Calculated properties

Compound  System  Functional  Remark  Result
bare Ni(111)  ordered monolayer of the carboxylic acid C3H6O2 (R-COOH → RCOO* + ½ H2, R = ethyl), 5.5 molecules per nm², 2 per cell  BEEF-vdW on rev-vdW-DF2 geometries  not checked against measurements  SAM formation energy per molecule vs the unfunctionalized surface and gas-phase precursor (negative if exothermic) -0.56 eV; Φ_bare 5.28 eV
pristine Rh(111)  ordered monolayer of the alkyne C20H38 (R-C≡CH → RCC* + ½ H2, R = octadecyl), packing density 4.02 molecules/nm², 1 per supercell  optB88-vdW on rev-vdW-DF2 geometries  not checked against measurements  SAM formation energy per molecule vs the unfunctionalized surface and gas-phase precursor (negative if exothermic) -4.00 eV
pristine Co(0001)  ordered monolayer of the alkyne C12H5F17 (R-C≡CH → RCC* + ½ H2, R = 1H,1H,2H,2H-perfluorodecyl), packing density 2.72 molecules/nm², 1 per supercell  rev-vdW-DF2  not checked against measurements  SAM formation energy per molecule vs the unfunctionalized surface and gas-phase precursor (negative if exothermic) -2.83 eV; monolayer formation energy per unit area from the uncoated surface and the gas (negative if favourable) -7.7 eV/nm²; Φ_bare 5.23 eV
bare tetragonal SrTiO3(001), TiO2-ended  ordered monolayer of the sulfonic acid C18H38O3S (R-SO3H → RSO3* + H*, R = octadecyl, H* on a surface anion), packing density 4.95 molecules/nm², 3 per supercell  r²SCAN+rVV10 on rev-vdW-DF2 geometries  not checked against measurements  SAM formation energy per molecule vs the unfunctionalized surface and gas-phase precursor (negative if exothermic) -3.82 eV
bare θ-TaN(0001), ending in Ta  ordered monolayer of the carboxylic acid C19H38O2 (R-COOH → RCOO* + ½ H2, R = octadecyl), packing density 4.48 molecules/nm², 1 per supercell  BEEF-vdW on rev-vdW-DF2 geometries  not checked against measurements; the uncoated surface has a lower, rebuilt form; a carboxylate has bent over, and binds through its carbon too  SAM formation energy per molecule vs the unfunctionalized surface and gas-phase precursor (negative if exothermic) -3.61 eV
clean wurtzite ZnO(10-10) slab  ordered monolayer of the alcohol C4H10O (R-OH → RO* + H*, R = butyl, H* on a surface anion), packing density 3.98 molecules/nm², 2 per supercell  BEEF-vdW on rev-vdW-DF2 geometries  not checked against measurements; protons moved, so the layer isn't quite the equation's product  SAM formation energy per molecule vs the unfunctionalized surface and gas-phase precursor (negative if exothermic) -1.32 eV
bare monoclinic ZrO2(001)  ordered monolayer of the alcohol C4H10O (R-OH → RO* + H*, R = butyl, H* on a surface anion), 3.73 molecules per nm², 1 per cell  optB88-vdW on rev-vdW-DF2 geometries  not checked against measurements; the surface may rebuild to a lower form  SAM formation energy per molecule vs the unfunctionalized surface and gas-phase precursor (negative if exothermic) -2.40 eV
pristine Ta(110)  ordered monolayer of the phosphonic acid C2H7O3P (R-PO(OH)2 → RPO3H* + ½ H2, R = ethyl), packing density 5.21 molecules/nm², 2 per supercell  rev-vdW-DF2  not checked against measurements  SAM formation energy per molecule vs the unfunctionalized surface and gas-phase precursor (negative if exothermic) -3.02 eV; monolayer formation energy per unit area from the uncoated surface and the gas (negative if favourable) -15.7 eV/nm²; Φ_bare 5.02 eV
pristine Pt(111)  ordered monolayer of the phosphonic acid C4H11O3P (R-PO(OH)2 → RPO3* + H2, R = butyl), packing density 4.28 molecules/nm², 2 per supercell  r²SCAN+rVV10 on rev-vdW-DF2 geometries  not checked against measurements  SAM formation energy per molecule vs the unfunctionalized surface and gas-phase precursor (negative if exothermic) -0.33 eV; Φ_bare 5.84 eV
uncoated beta-Mo2N(001)  ordered monolayer of the thiol C4H10S (R-SH → RS* + ½ H2, R = butyl), packing density 5.54 molecules/nm², 1 per supercell  rev-vdW-DF2  not checked against measurements; r2SCAN+rVV10's magnetism here may be an artefact; the uncoated surface has a lower, rebuilt form  SAM formation energy per molecule vs the unfunctionalized surface and gas-phase precursor (negative if exothermic) -2.25 eV; monolayer formation energy per unit area from the uncoated surface and the gas (negative if favourable) -12.5 eV/nm²
pristine Ir(111)  ordered monolayer of the thiol C6H6S (R-SH → RS* + ½ H2, R = phenyl), packing density 4.49 molecules/nm², 2 per supercell  optB88-vdW on rev-vdW-DF2 geometries  not checked against measurements; a thicker slab probably binds a little more strongly  SAM formation energy per molecule vs the unfunctionalized surface and gas-phase precursor (negative if exothermic) -1.77 eV
TiO2 (anatase, (101) surface, no adsorbates)  ordered monolayer of the phosphonic acid C11H26NO3P (R-PO(OH)2 → RPO3H* + H*, R = 11-aminoundecyl, H* on a surface anion), packing density 5.17 molecules/nm², 2 per supercell  rev-vdW-DF2  not checked against measurements; protons moved, so the layer isn't quite the equation's product  SAM formation energy per molecule vs the unfunctionalized surface and gas-phase precursor (negative if exothermic) -2.84 eV; monolayer formation energy per unit area from the uncoated surface and the gas (negative if favourable) -14.7 eV/nm²
bare AlN(10-10)  ordered monolayer of the carboxylic acid C19H38O2 (R-COOH → RCOO* + H*, R = octadecyl, H* on a surface anion), 4.32 molecules per nm², 2 per cell  rev-vdW-DF2  not checked against measurements  SAM formation energy per molecule vs the unfunctionalized surface and gas-phase precursor (negative if exothermic) -5.39 eV; monolayer formation energy per unit area from the uncoated surface and the gas (negative if favourable) -23.3 eV/nm²
bare monoclinic WO3(001)  ordered monolayer of the phosphonic acid C11H26NO3P (R-PO(OH)2 → RPO3H* + H*, R = 11-aminoundecyl, H* on a surface anion), 3.69 molecules per nm², 2 per cell  optB88-vdW on rev-vdW-DF2 geometries  not checked against measurements; protons moved, so the layer isn't quite the equation's product  SAM formation energy per molecule vs the unfunctionalized surface and gas-phase precursor (negative if exothermic) -3.36 eV
uncoated rutile-phase SnO2(110)  ordered monolayer of the sulfonic acid C10H5F17O3S (R-SO3H → RSO3* + H*, R = 1H,1H,2H,2H-perfluorodecyl, H* on a surface anion), packing density 1.86 molecules/nm², 2 per supercell  BEEF-vdW on rev-vdW-DF2 geometries  not checked against measurements; sensitive to the slab's thickness  SAM formation energy per molecule vs the unfunctionalized surface and gas-phase precursor (negative if exothermic) -3.33 eV
bare rutile GeO2(110)  ordered monolayer of the phosphonic acid C12H27O3P (R-PO(OH)2 → RPO3H* + H*, R = dodecyl, H* on a surface anion), 4.2 molecules per nm², 3 per cell  rev-vdW-DF2  not checked against measurements; sensitive to the slab's thickness; not every molecule is bonded to the surface; a proton has passed between the heads, so the equation gives their average form  SAM formation energy per molecule vs the unfunctionalized surface and gas-phase precursor (negative if exothermic) -3.26 eV; monolayer formation energy per unit area from the uncoated surface and the gas (negative if favourable) -13.7 eV/nm²
OH-terminated 4H-SiC(0001), one OH per outermost Si atom  ordered monolayer of the silanetriol C4H12O3Si (O-H* + R-Si(OH)3 → O-Si(OH)2R* + H2O, R = butyl), packing density 3.49 molecules/nm², 2 per supercell  rev-vdW-DF2  not checked against measurements; on the hexagonally stacked one of this polytype's two terraces; the silanes aren't cross-linked  SAM formation energy per molecule vs the unfunctionalized surface and gas-phase precursor (negative if exothermic) -0.69 eV; monolayer formation energy per unit area from the uncoated surface and the gas (negative if favourable) -2.4 eV/nm²
pristine Cu(110)  ordered monolayer of the amine C18H39N (R-NH2 → RNH2*, R = octadecyl), packing density 4.46 molecules/nm², 2 per supercell  optB88-vdW on rev-vdW-DF2 geometries  not checked against measurements; a thicker slab binds a little more weakly  SAM formation energy per molecule vs the unfunctionalized surface and gas-phase precursor (negative if exothermic) -2.88 eV
bare Ag(111)  ordered monolayer of the sulfonic acid C10H5F17O3S (R-SO3H → RSO3* + ½ H2, R = 1H,1H,2H,2H-perfluorodecyl), 2.32 molecules per nm², 1 per cell  BEEF-vdW on rev-vdW-DF2 geometries  not checked against measurements  SAM formation energy per molecule vs the unfunctionalized surface and gas-phase precursor (negative if exothermic) -1.36 eV; Φ_bare 4.65 eV
bare GaN(10-10)  ordered monolayer of the sulfonic acid C8H18O3S (R-SO3H → RSO3* + H*, R = octyl, H* on a surface anion), 4.06 molecules per nm², 2 per cell  r²SCAN+rVV10 on rev-vdW-DF2 geometries  not checked against measurements  SAM formation energy per molecule vs the unfunctionalized surface and gas-phase precursor (negative if exothermic) -4.35 eV
bare RuAl(110)  ordered monolayer of the alcohol C8H18O (R-OH → RO* + ½ H2, R = octyl), 3.19 molecules per nm², 2 per cell  BEEF-vdW on rev-vdW-DF2 geometries  not checked against measurements; r2SCAN+rVV10's magnetism here may be an artefact  SAM formation energy per molecule vs the unfunctionalized surface and gas-phase precursor (negative if exothermic) -1.21 eV; Φ_bare 4.91 eV
pristine Au(111)  ordered monolayer of the carboxylic acid C3H6O2 (R-COOH → RCOO* + ½ H2, R = ethyl), packing density 3.92 molecules/nm², 2 per supercell  optB88-vdW on rev-vdW-DF2 geometries  not checked against measurements; without the herringbone reconstruction  SAM formation energy per molecule vs the unfunctionalized surface and gas-phase precursor (negative if exothermic) 0.01 eV
uncoated hexagonal La2O3 (0001)  ordered monolayer of the thiol C4H10S (R-SH → RS* + H*, R = butyl, H* on a surface anion), packing density 2.99 molecules/nm², 2 per supercell  optB88-vdW on rev-vdW-DF2 geometries  not checked against measurements; includes a rearrangement of the surface  SAM formation energy per molecule vs the unfunctionalized surface and gas-phase precursor (negative if exothermic) -1.52 eV
pristine Al(111)  ordered monolayer of the carboxylic acid C13H23F3O2 (R-COOH → RCOO* + ½ H2, R = 12,12,12-trifluorododecyl), packing density 4.15 molecules/nm², 2 per supercell  rev-vdW-DF2  not checked against measurements; a thicker slab binds a little more weakly  SAM formation energy per molecule vs the unfunctionalized surface and gas-phase precursor (negative if exothermic) -2.76 eV; monolayer formation energy per unit area from the uncoated surface and the gas (negative if favourable) -11.4 eV/nm²
uncoated beta-Ga2O3(010)  ordered monolayer of the sulfonic acid C6H6O3S (R-SO3H → RSO3* + H*, R = phenyl, H* on a surface anion), packing density 4.37 molecules/nm², 3 per supercell  r²SCAN+rVV10 on rev-vdW-DF2 geometries  not checked against measurements; the uncoated surface has a lower, rebuilt form  SAM formation energy per molecule vs the unfunctionalized surface and gas-phase precursor (negative if exothermic) -3.16 eV
H-terminated Ge(111) (one H per surface Ge atom)  ordered monolayer of the alkene C12H7F17 (Ge-H* + R-CH=CH2 → Ge-CH2CH2R*, R = 1H,1H,2H,2H-perfluorodecyl), packing density 2.89 molecules/nm², 2 per supercell  rev-vdW-DF2  not checked against measurements  SAM formation energy per molecule vs the unfunctionalized surface and gas-phase precursor (negative if exothermic) -1.99 eV; monolayer formation energy per unit area from the uncoated surface and the gas (negative if favourable) -5.7 eV/nm²
pristine RuO2(110)  ordered monolayer of the sulfonic acid C8H18O3S (R-SO3H → RSO3* + H*, R = octyl, H* on a surface anion), packing density 2.55 molecules/nm², 1 per supercell  rev-vdW-DF2  not checked against measurements; r2SCAN+rVV10's magnetism here may be an artefact; without spin, though the layer may be magnetic  SAM formation energy per molecule vs the unfunctionalized surface and gas-phase precursor (negative if exothermic) -3.62 eV; monolayer formation energy per unit area from the uncoated surface and the gas (negative if favourable) -9.2 eV/nm²
pristine (-111) facet of monoclinic-phase HfO2  ordered monolayer of the phosphonic acid C7H9O3P (R-PO(OH)2 → RPO3H* + H*, R = benzyl, H* on a surface anion), packing density 2.29 molecules/nm², 1 per supercell  r²SCAN+rVV10 on rev-vdW-DF2 geometries  not checked against measurements; protons moved, so the layer isn't quite the equation's product  SAM formation energy per molecule vs the unfunctionalized surface and gas-phase precursor (negative if exothermic) -4.52 eV
H-terminated diamond(111), with one H on each top C atom  ordered monolayer of the alkene C6H12 (C-H* + R-CH=CH2 → C-CH2CH2R*, R = butyl), packing density 4.56 molecules/nm², 1 per supercell  BEEF-vdW on rev-vdW-DF2 geometries  not checked against measurements  SAM formation energy per molecule vs the unfunctionalized surface and gas-phase precursor (negative if exothermic) -0.27 eV
pristine Ti(0001)  ordered monolayer of the thiol C12H26S (R-SH → RS* + ½ H2, R = dodecyl), packing density 5.39 molecules/nm², 2 per supercell  BEEF-vdW on rev-vdW-DF2 geometries  not checked against measurements; r2SCAN+rVV10's magnetism here may be an artefact; without spin, though the layer may be magnetic  SAM formation energy per molecule vs the unfunctionalized surface and gas-phase precursor (negative if exothermic) -2.99 eV
pristine Re(0001)  ordered monolayer of the thiol C12H26S (R-SH → RS* + ½ H2, R = dodecyl), packing density 5.08 molecules/nm², 1 per supercell  r²SCAN+rVV10 on rev-vdW-DF2 geometries  not checked against measurements  SAM formation energy per molecule vs the unfunctionalized surface and gas-phase precursor (negative if exothermic) -2.95 eV; Φ_bare 5.17 eV
bare TiC(100)  ordered monolayer of the thiol C8H18S (R-SH → RS* + ½ H2, R = octyl), 4.29 molecules per nm², 2 per cell  optB88-vdW on rev-vdW-DF2 geometries  not checked against measurements  SAM formation energy per molecule vs the unfunctionalized surface and gas-phase precursor (negative if exothermic) -1.58 eV